F2 O3 Te2 (P1̄, triclinic), interstitial fluorine (Fᵢ), in the growth that favours it most
functional: r²SCAN+rVV10 with HSE06 band edges
defect formation energy at mid-gap: 1.23 eV